DFT results

He_i⁰ in CaNi2RuO6 (R3, #146) (40-atom simulation cell) was studied in r2SCAN meta-GGA, where its highest spin moment of any atom equals 1.733 Bohr magnetons. Ti_V in L12 VPt3 (sublattice concentration 1/8) was studied in DFT (PBEsol), where its substitution energy E_sub equals -1.59 eV. Within r2SCAN meta-GGA, Mg2ZrO4 (C2/m, #12) is found to have an average volume per atom of 12.9 Å3/atom. Within rSCAN, the marcasite FeS2(100) surface (Pnnm, #58) (8.8 Å thin film) (remark: doubtful) is found to have a vacuum work function of 4.82 eV. Ca3ZnO (R-3m, #166) was studied in r2SCAN meta-GGA, where its unit-cell edge length a equals 6.792 angstrom and its lattice constant c equals 8.320 angstrom. Within DFT (PBEsol), Ge_Cu⁰ (4-fold site) in La2Cu3Ga4Ge (P-4m2, #115) (40-atom simulation cell) is found to have a DOS near EF (about ±0.4 eV) of 0.375 states/eV per atom. Within PET-OMat-S (machine-learned potential), Mg5Au3 (I4/mcm) is found to have an E_form of -0.53 eV atom⁻¹. Within r2SCAN+D3(BJ)-ATM, Tl_Cd in CdZn2Te3 (Cc, #9) (sublattice concentration 1/6) (remark: doubtful: the moment doesn't fit the electron count, so bands are partly filled on this k-mesh) is found to have a total spin moment per cell of 0.889 Bohr magnetons and a highest spin moment of any atom of 0.154 Bohr magnetons. Within HSE12, AgPd3Zn2Si4 (C2, #5) is found to have an average volume per atom of 16.4 Å3/atom. the GaAl4As5(100) surface (I-4m2, #119) (8.0 Å thin film) was studied in r2SCAN+D4, where its valence band maximum below the vacuum level equals 5.55 eV. the CaScAuTe3(010) surface (P2_1/m, #11) (10.3 Å thin film) was studied in DFT (PBEsol), where its surface energy γ equals 0.64 J/m2. Within optB88-vdW, the WRu3(100) surface (I4/mmm, #139) (5.7 Å thin film) is found to have a vacuum work function of 5.00 eV. Within SOGGA11, RbNa2Au3Bi2 (R-3m) is found to have an E_form of -0.23 eV atom⁻¹. the GdFe2B2(101) surface (I4/mmm, #139) (13.4 Å thin film) was studied in DFT (PBEsol), where its magnetic moment equals 1.83 μB per atom. Cs2BaCd2Se4 (C2/m, #12) was studied in HSE06 hybrid DFT, where its shortest interatomic distance equals 2.592 angstrom. Within RPA@r2SCAN, Au4InSb3 (Cm, #8) (remark: doubtful: it includes the strain energy of another functional's geometry) is found to have an E_form of -0.03 eV atom⁻¹. Within r2SCAN+D3(BJ), the K2CdCl4(100) surface (C2/m, #12) (11.5 Å thin film) is found to have a conduction band minimum below the vacuum level of 2.02 eV. The (100) surface of K2CdGeO4 (I-4) (8.8 Å film) was studied in vdW-DF2, where its conduction band minimum below the vacuum level equals 4.11 eV. Within PET-MAD-S 1.6 (machine-learned potential), the Mg2HgZn2Se5(100) surface (I-4m2, #119) (4.1 Å thin film) is found to have a surface energy γ of 0.36 J/m2. Within r2SCAN+D3(BJ), In_Ca in CaSO4 (I4_1/a, #88) (sublattice concentration 1/8) is found to have a total spin moment per cell of 1 Bohr magnetons and a highest spin moment of any atom of 0.412 Bohr magnetons. Vac_Pt⁰ (next to 4 Ga and 8 Pt) in TaPt6Ga (P4/mmm, #123) (32-atom supercell, referenced to the pure elements) was studied in r2SCAN meta-GGA, where its formation enthalpy equals 1.21 eV. Within DFT (PBEsol), the GdPt2Ge2(100) surface (P4/nmm, #129) (6.4 Å thin film) is found to have an average nearest-neighbor distance of 2.579 angstrom, a slab thickness d between the centres of the outermost atoms of 4.783 angstrom and a shortest interatomic distance of 2.421 angstrom. The (11-20) surface of YAgS2 (P3m1) (6.0 Å film) was studied in HISS, where its valence band maximum below the vacuum level equals 5.95 eV. Within r2SCAN+SOC, the Zr4RuAlC2(11-20) surface (P-6m2, #187) (6.5 Å thin film) is found to have a vacuum work function of 3.05 eV.